Simulation summary

rev-vdW-DF2 run on Cp2MoH2(ads) → CpMoH2(ads) + Cp(ads) on Mo(110) with 11.4 O/nm² preadsorbed, in-plane cell area 1.75 nm² (remark: the layer has a lower arrangement that the search missed; the barrier may be far too high, as the path may not begin at the reactant's lowest pose; the saddle has no imaginary mode on a rigid slab; the layer rearranges into a higher form than its reference, and a lower one may exist) finished: net Bader charge of the adsorbate at the transition state = -0.16 e, ZPE difference between transition state and initial state = 0.01 eV